DFT results

crystal	symmetry	functional	result
SnZn₃Y₂	Pmm2, no. 25	r²SCAN	interband ε2 (3 eV) 12; interband ε2 (5 eV) 8.2
Zn₃Ag₄Mg	P4/mmm, no. 123	r²SCAN	interband ε2 (3 eV) 10; interband ε2 (5 eV) 2.9
TaNb4Si3	I4/mcm	r²SCAN	interband ε2 (3 eV) 18; interband ε2 (5 eV) 12
Hf₄PS₅	C2/m, no. 12	r²SCAN	interband ε2 (0.5 eV) 6.1; interband ε2 (0.75 eV) 1.6; interband ε2 (1 eV) 8.4; interband ε2 (1.25 eV) 13; interband ε2 (1.5 eV) 8.6; interband ε2 (2 eV) 11
ZnRh₃Fe₂	P4/mmm, no. 123	r²SCAN	interband ε2 (0.5 eV) 8.6; interband ε2 (0.75 eV) 11; interband ε2 (1 eV) 20; interband ε2 (1.25 eV) 26; interband ε2 (1.5 eV) 28; interband ε2 (2 eV) 33
InAg₂BaGe	Imm2, no. 44	r²SCAN	interband ε2 (0.5 eV) 18; interband ε2 (0.75 eV) 16; interband ε2 (1 eV) 14; interband ε2 (1.25 eV) 16; interband ε2 (1.5 eV) 20; interband ε2 (2 eV) 16
Au₆ZrSc	Pmm2, no. 25	r²SCAN	interband ε2 (3 eV) 11; interband ε2 (5 eV) 11
AlPdPr	P-62m, no. 189	r²SCAN	interband ε2 (0.5 eV) 70; interband ε2 (0.75 eV) 55; interband ε2 (1 eV) 38; interband ε2 (1.25 eV) 33; interband ε2 (1.5 eV) 15; interband ε2 (2 eV) 18
Y2Ni3GaSi4	P-4m2	r²SCAN	interband ε2 (0.5 eV) 42; interband ε2 (0.75 eV) 28; interband ε2 (1 eV) 18; interband ε2 (1.25 eV) 18; interband ε2 (1.5 eV) 14; interband ε2 (2 eV) 17
Nb4W3Mo4	C2/m	r²SCAN	interband ε2 (0.5 eV) 62; interband ε2 (0.75 eV) 42; interband ε2 (1 eV) 37; interband ε2 (1.25 eV) 35; interband ε2 (1.5 eV) 31; interband ε2 (2 eV) 25
Sn₃Ir₂Sc₃	P-62m, no. 189	r²SCAN	interband ε2 (0.5 eV) 48; interband ε2 (0.75 eV) 69; interband ε2 (1 eV) 54; interband ε2 (1.25 eV) 48; interband ε2 (1.5 eV) 26; interband ε2 (2 eV) 17
Pt₆RuNb₂	C2/m, no. 12	r²SCAN	interband ε2 (3 eV) 26; interband ε2 (5 eV) 9.1